| Compound | System | Theory | Mean in-plane Young's modulus of the sheet [N/m] |
|---|---|---|---|
| Ti4N4Cl3Br | atomically thin sheet | DFT (PBEsol) | 155.9 |